Calculated properties

formula  space group  case  method  remark  result
AuPdNiGa  Pmmm  -  DFT (PBEsol)  doubtful: it relaxed to a cell whose proportions differ from the given one's by over 8%; without LO-TO splitting  highest Γ-point phonon frequency 224 cm⁻¹
Re6IrCo  P4/mmm  on the lattice of Mn6IrCo  OFR2  -  electronic DOS in a window of about ±0.2 eV centered on the Fermi energy 0.614 states/eV per atom
rhombohedral In2Ga5PBi6  R3m  -  PET-OMAD-S (machine-learned potential)  -  atomic volume 32 Å^3/atom
trigonal Sn3Ge2Si  P3m1  -  DFT-LDA  -  electronic DOS in a window of about ±0.4 eV centered on the Fermi energy 0.140 states/eV per atom
trigonal TaSi4C5  P3m1  -  DFT (PBEsol)  -  lowest optical-branch frequency at the BZ center (negative for an imaginary mode) 27.27 cm⁻¹
BaCaSnBiO6  F-43m  at 12 GPa  TPSS  -  atomic volume 14 Å^3/atom
orthorhombic LaCrC2  Amm2  2 GPa  DFT (PBEsol)  -  mean Fermi speed 2.253 10⁵ m/s; electron spin polarization in an energy window around E_F 2.52 %; highest spin magnetic moment among all atomic sites 1.396 μ_B; E_MAE (easy axis > 0) -0.028 meV atom⁻¹; MAE per unit volume (positive for easy-axis anisotropy) -0.325 MJ/m³; orbital contribution to the magnetic moment of the most magnetic element -0.009 μ_B
rhombohedral Sn2Si5C4Ge3  R3m  0.5 GPa  rev-vdW-DF2  -  atomic volume 17 Å^3/atom